crystal  symmetry  system  theory  remark  result
Ta₈Co₃NiAl₁₂  No. 166  at 7.5 GPa  EAM (force field)  doubtful: it relaxed to a cell whose proportions differ from the given one's by over 8%  volume 15.1 Å³/atom
MoCo  No. 51  -  HSE  -  average DOS within approximately ±0.4 eV of the Fermi level 0.661 states/eV per atom